## TiN(100) (clean surface), reaction Ru(cymene)(chd) → Ru(chd)* + cymene* (Ru(cymene)(chd) = (1,3-cyclohexadiene)(p-cymene)ruthenium) at a full inhibitor layer of bis(dimethylamino)dimethylsilane (bound by SiMe2(NMe2)2 → SiC4H12N* + C2H6N*; 1.1 per nm²), 1.78 nm² cell
optB88-vdW//r²SCAN+rVV10 results
remark: not checked against measurements; from a constrained structure, not a true saddle; its electronic state is in doubt
ETS − E(separated reactants): 4.05 eV
activation barrier from the adsorbed state: 5.07 eV

## alpha-cristobalite SiO2(101) with a surface Cl concentration of 4.9 atoms nm⁻², methoxo(methyl)bis(methylcyclopentadienyl)hafnium adsorbed, 1.63 nm² cell
rev-vdW-DF2//r²SCAN+rVV10 results
remark: not checked against measurements
adsorption energy for molecular (undissociated) adsorption, negative if favourable: -0.57 eV